DFT results

| Compound | Symmetry | Method | Frequency of the lowest Γ-point optical mode (negative values denote imaginary frequencies) [cm⁻¹] |
|---|---|---|---|
| GeSi8C | R3m | MACE-MPA-0 (machine-learned potential) | 66.07 |